r2SCAN meta-GGA gives an O atom (bonded to 1 In, 1 Ga and 1 Zn; 2.95 Å from the defect) at interstitial H (charge -1; as H on metal; nearest metals In at 1.8 Å, Ga at 2.7 Å, Zn at 2.8 Å, Ga at 3.1 Å and In at 3.3 Å) in reduced-density amorphous InGaZnO4 (ρ = 4.75 g cm⁻³) (remark: not checked against measurements; a learned potential made the glass; usually not the lowest form at this charge; without the cell's charged background, about 0.2 eV higher per unit of positive charge; with the core hole its sign may differ) an initial-state contribution to the O 1s binding energy shift from the average over O atoms in the defect-free film of 0.50 eV and an O 1s BE shift (initial state only, same atom, defective minus pristine) of -0.12 eV.
r2SCAN meta-GGA gives an ordered alloy with magnesium at a site fraction x = 1/16 on the silicon sublattice of silicon (space group Fd-3m, No. 227) (neutral Si15Mg cell of symmetry F-43m, in shear on (111) along [11-2], other stresses relaxed) a shear component of the Cauchy stress at an imposed shear strain of 1.4% of 0.44 GPa, a shear component of the Cauchy stress at an imposed shear strain of 3.5% of 1.08 GPa, a shear component of the Cauchy stress at an imposed shear strain of 7% of 2.20 GPa, a shear component of the Cauchy stress at an imposed shear strain of 10.5% of 3.29 GPa, a shear component of the Cauchy stress at an imposed shear strain of 14% of 4.23 GPa and a shear component of the Cauchy stress at an imposed shear strain of 17.5% of 4.94 GPa.
GGA-PBEsol predicts that the Ir_2 cluster on α-cristobalite SiO2(101) (2.4 OSiMe3/nm², 2.4 OH/nm²) (lowest form found, unreacted with the surface) (remark: the same calculation in r2SCAN+rVV10 missed its lab check; may include a change of the surface itself; an atom lies within the surface; rests on an intact structure that is metastable against reacting with the surface) has an Eb = [n E_adatom/slab − E_cluster/slab − (n − 1) E_slab]/n of 0.72 eV, an E_(N−1) + E1 − EN (adsorbed clusters and isolated adatom) of 1.45 eV, an E_form per atom (vs. bulk metal) of 5.05 eV and a binding energy per atom relative to free atoms (positive = bound) of 3.33 eV.
r2SCAN meta-GGA gives titanium nitride (space group Fm-3m, No. 225) (in tension along [211], other stresses relaxed) a ρv² of the slowest elastic wave at 12.5% elongation of 51.0 GPa.
rev-vdW-DF2 predicts that CH3N(CH)CH2 on Ni-terminated δ-Ni2Si(100), axes b < a < c (remark: this method missed its lab check) has a formation energy w.r.t. CH4(g) + NH3(g) + H2(g) of 3.00 eV.
HSE06 on r²SCAN geometries predicts that I-doped ZnO (P63mc, 6.25% of O sites substituted, 2.6×10²¹ cm⁻³) (periodic array of neutral dopants, at the undoped r2SCAN lattice, no spin-orbit coupling) (remark: not checked against measurements; the Fermi level is uncertain) has a Fermi energy EF above the conduction-band minimum (CBM) of 1.683 eV.
LAK on r²SCAN geometries gives an O atom (bonded to 2 In and 2 Zn; to 3 In and 2 Zn without the defect; 2.79 Å from the defect) at an O vacancy holding one H (charge -1; as H on metal; the missing O was bonded to 3 In and 1 Zn; nearest metals In at 1.7 Å, Zn at 2.0 Å, Zn at 2.2 Å, Zn at 2.7 Å and Zn at 3.0 Å) in amorphous indium-zinc oxide (1:3 In:Zn) (remark: such values missed their lab check; a learned potential made the glass; it may ionize in a larger cell; metals trap two of the electrons, and in HSE06 such forms are almost never as stable as charge +1) a ¹⁷O quadrupole coupling C_Q (eQV_zz/h) of 2.69 MHz.
r²SCAN+rVV10 gives imidazole adsorbed on β-Si3N4(0001) with 6.0 NH2 and 6.0 NH per nm² (coverage 0.67 per nm², intact) a shortest H-bond length, N-H···N, measured from the adsorbate's H to the acceptor N of 1.92 Å and a largest change in d(N–H) from the free to the adsorbed molecule of 0.025 Å.
ωB97M-V//PBE0-D3(BJ) gives the gas-phase reaction Co(allyl)(CO)3 → Co(allyl)(CO)2 + CO (remark: this method missed its lab check) a bond dissociation energy at 298 K (as an enthalpy) of 85.2 kJ mol⁻¹, a ΔG_rxn at 298 K and 1 bar of 39 kJ mol⁻¹, a ΔG_rxn at 500 K and 1 bar of 7 kJ mol⁻¹ and a ΔG_rxn at 700 K and 1 bar of -25 kJ mol⁻¹.
PBE0-D3(BJ) predicts that gaseous CH3CH(CH3)NCH2 has a μ of 1.43 D, a HOMO energy of -7.32 eV, a theoretical H-L gap of 6.92 eV, a zero-point vibrational energy of 328.1 kJ mol⁻¹ and a standard molar entropy S°_m(298 K) of 320 J/(mol K).
optB88-vdW//rev-vdW-DF2 gives the reaction Al(C2H5)2(acac)* → Al(C2H5)2* + acac* on Al/Ir-terminated IrAl(110) (acac: acetylacetonate) (remark: the same calculation in rev-vdW-DF2 missed its lab check; the barrier may be far too high, as the path may not begin at the reactant's lowest pose) an apparent activation energy relative to the gas-phase reactant of -1.07 eV.
optB88-vdW//r²SCAN+rVV10 gives the reaction Hf(NMe2)4 → Hf(NMe2)3* + NMe2* (Hf(NMe2)4 = tetrakis(dimethylamido)hafnium) at a full inhibitor layer of chlorotrimethylsilane (bound by SiMe3Cl → SiC3H8Cl* + ½ H2; 1.9 per nm²) on clean Ru(0001) (1.57 nm² cell) (remark: not checked against measurements; other bonds change too; the inhibitors move aside, over an unknown barrier) a reaction energy with the products still adsorbed, referenced to the separated reactants of -1.69 eV.